First-principles data

PBE0-D3(BJ)/SMD//B3LYP-D4 run on bond-cleaving attack of HF, accompanied by H3PO4, on the Si–N bond of the Si3N4 cluster model Si(NHSiH3)3-NH2 in water, reactants plus 3 explicit H2O, preformed etchant complex conc. 1 M, associative mechanism (remark: this method missed its lab check) finished: Int3 adduct free energy vs. free reactants (25 °C) = -48.9 kJ mol⁻¹, ΔG(TS4) vs. separated reactants (Si–O cleavage, 25 °C) = -6.1 kJ mol⁻¹, free energy of the adduct INT4 relative to the isolated reactants at 25 °C = -53.3 kJ mol⁻¹, ΔG(TS5) vs. separated reactants (H transfer, 25 °C) = -43.6 kJ mol⁻¹, Gibbs free energy of the fifth intermediate (adduct) relative to the separated reactants at 25 °C = -40.8 kJ mol⁻¹, Gibbs free energy of TS6 (Si-N bond cleavage) relative to the separated reactants at 25 °C = -18.6 kJ mol⁻¹
r2SCAN+rVV10 run on wurtzite GaN, (0001) film at +1% biaxial strain, single domain finished: clamped-ion piezoelectric coefficient e33 = -0.83 C m⁻², e33 − e33^(0), with e33^(0) the clamped-ion term = 1.73 C m⁻², clamped-ion elastic constant C33 = 449 GPa
RPBE//r2SCAN+rVV10 run on β-Si3N4(0001) with 6.0 surface NH2 and 6.0 surface NH species per square nanometre, reaction Hf-N-H* + WF6 → Hf-N-WF5* + HF (next cycle's ligand exchange; following N-H* + HfCl4 → N-HfCl3* + HCl and then N-HfCl3* + NH3 → N-HfCl2(NH2)* + HCl and then N-HfCl2(NH2)* + NH3 → N-HfCl(NH2)2* + HCl and then N-HfCl(NH2)2* + NH3 → N-Hf(NH2)3* + HCl; the grafted Hf is bonded to one N and two NH2 of the surface), 1.50 nm² slab cell (remark: not checked against measurements; other bonds change too) finished: energy change on going from the separated reactants to the separated products = -0.70 eV, reaction energy ΔE, separated reactants → adsorbed products (before desorption) = -0.72 eV, energy cost of desorbing the gaseous product from the surface = 0.02 eV
harmonic transition-state theory on optB88-vdW//rev-vdW-DF2 run on the reaction Al(CH3CH(CH2)CH3)2* + ScI3* → Al(CH3CH(CH2)CH3)2I* + ScI2* on Al/Sc-terminated Al3Sc(111) (remark: the same calculation in rev-vdW-DF2 missed its lab check on barriers; close to its periodic image, so may depend on the cell's size) finished: base-10 logarithm of the per-site forward rate constant in s⁻¹ at 200 °C and unit coverages = -2.3, base-10 logarithm of the per-site forward rate constant in s⁻¹ at 300 °C and unit coverages = 0.3, base-10 logarithm of the per-site forward rate constant in s⁻¹ at 400 °C and unit coverages = 2.2
B2GP-PLYP-D3(BJ)//ωB97X-D3(BJ) run on gaseous PH(CF3), name: hydrido(trifluoromethyl)phosphorus (remark: not checked against measurements) finished: vertical ionization energy = 10.35 eV, AIE (cation rearranges) = 8.34 eV, electron affinity (vertical) = 1.82 eV, adiabatic electron affinity = 1.98 eV, anion vertical detachment energy = 2.12 eV
DD-PBE0 on HSE06 geometries run on anatase (TiO2), copper-on-titanium substitution, q = -2, S = 1/2, approximately C_2v symmetry finished: sum of Cu atomic spin populations = 0.74 electrons, sum of O atomic spin populations = 0.22 electrons, sum of Ti atomic spin populations = 0.04 electrons
r2SCAN run on w-AlN, gallium-on-aluminum substitution, charge state 0 (remark: such values missed their lab check, which had only other elements) finished: initial-state Al 2p core-level shift (CLS) in binding energy vs. pristine bulk, mean over 11 atoms 3.1 Å from the defect centre = -0.02 eV
HSE06 on r2SCAN+rVV10 geometries run on t-Hf0.5Zr0.5O2 (112) slab in vacuum (P42/nmc, 3 cation layers), indexed with a = 3.6 Å, b = 3.6 Å, c = 5.2 Å, alternating Hf/Zr planes, unpassivated, symmetry imposed (remark: not checked against measurements) finished: parent-crystal ΔE vs. bulk monoclinic (P21/c) = 124.8 meV per cation
r2SCAN on r2SCAN+rVV10 geometries run on N-doped 2H-WS2 (P63/mmc, 6.25% of S sites substituted, 2.3×10²¹ cm⁻³), neutral dopants periodically arranged in the layered bulk, cell fixed to the undoped r2SCAN+rVV10 one, spin-orbit interaction omitted (remark: not checked against measurements; its carriers are neither clearly free nor bound; the valence band edge is ill-defined) finished: energy of the lowest VBM-derived level in the doped crystal relative to the undoped VBM = -0.541 eV, spectral weight carried by the lowest component of the split valence band maximum = 40 %, energy of the second-lowest VBM-derived level in the doped crystal relative to the undoped VBM = 0.770 eV, weight of the second-lowest split VBM level in the spectral function = 52 %
LAK on r2SCAN geometries run on a-InGaZnO (In:Ga:Zn = 4:1:1), O atom (bonded to 2 In and 2 Zn; 3.32 Å from the defect) at an O vacancy (charge +2; the missing O was bonded to 3 In and 1 Ga; nearest metals In at 2.2 Å, In at 2.4 Å, Ga at 2.6 Å, In at 2.8 Å and In at 3.8 Å) (remark: such values missed their lab check; a learned potential made the glass) finished: ¹⁷O QCC (C_Q) = 1.56 MHz
DD-r2SCAN run on Si-I, interstitial zirconium atom, μ_tot(q = +2) = 2 μB, μ_tot(q = +1) = 3 μB (remark: the spin is unsure; such values missed their lab check) finished: vertical emission energy for radiative electron capture at charge state +2 = 0.85 eV, vertical defect-to-conduction-band transition energy, initial charge +1 = 1.00 eV, vertical optical emission energy, defect to valence band, charge +1 before capture = 0.15 eV, vertical photoionization energy for hole emission from charge state +2 = 0.30 eV
vdW-DF2 run on HCl adsorbed on bare NiAl(110), coverage 1.08 per nm², intact (remark: the same calculation in r2SCAN+rVV10 missed its lab check) finished: adsorbate binding energy E_b (more negative = stronger binding) = -0.21 eV
HISS + transition-state theory with r2SCAN prefactors run on an O vacancy in amorphous In-Zn oxide (In:Zn = 1:5), 150-atom sample no. 3 (remark: a learned potential made the glass; not checked against measurements; the highest saddle's energy is only estimated; corrected for the glass's own relaxation; a lower path may be missing) finished: log D (base 10, D in cm²/s) for the +2 charge state at 100 °C = -20.9, log D (base 10, D in cm²/s) for the +2 charge state at 200 °C = -16.6, log D (base 10, D in cm²/s) for the +2 charge state at 300 °C = -13.8, log D (base 10, D in cm²/s) for the +2 charge state at 400 °C = -11.9
optB88-vdW//rev-vdW-DF2 run on SiH3N(CH3)2(ads) → N(CH3)2(ads) + SiH3(ads) on C54-phase TiSi2(111) with Si termination (remark: the same calculation in rev-vdW-DF2 missed its lab check; only an estimate, as no saddle converged) finished: activation energy (E_a) relative to the adsorbed reactant state = 0.32 eV, transition-state level on the energy profile, with the gas-phase reactant as zero = -0.64 eV
rev-vdW-DF2 run on CO2 adsorbed on O-precovered Rh(211) with 15.0 O atoms per nm², simulation cell of 1.07 nm² in the surface plane (remark: the surface itself rearranges; the search may have missed a lower arrangement of the layer) finished: intra-adsorbate O–C bond length = 1.17 angstrom
rev-vdW-DF2 on r2SCAN+rVV10 geometries run on single Ta atom on free-standing monolayer 1H-WSe2 with one Se of the top layer substituted by O (remark: the same calculation in r2SCAN+rVV10 missed its lab check; the highest hop lies on one face, not in the crossing) finished: saddle-point energy for passing through, measured from the free-atom limit = -1.19 eV, energy difference between the penetration transition state and an adatom on the pristine sheet, positive if the transition state is higher = 0.63 eV